Computed values

crystal	system	theory	remark	minimum bond length from adsorbed-species oxygen to surface silicon [Å]
O adatom on Si-terminated NbSi2(10-12) at an Si precoverage of 13.7 nm⁻²	lateral cell area: 1.53 nm²	rev-vdW-DF2	the layer has a lower arrangement that the search missed	1.70